Calculated properties

PBEsol+D3(BJ) run on ordered Ga0.5Al0.5N [P3m1], ε_biax = +1% in the (0001) plane (remark: doubtful: it includes the strain energy of another functional's geometry) finished: energy relative to the unstrained cell = -5.180 meV/atom
HSE06@PBE run on Cs3Bi [Fm-3m] finished: calculated smallest direct gap = 1.458 eV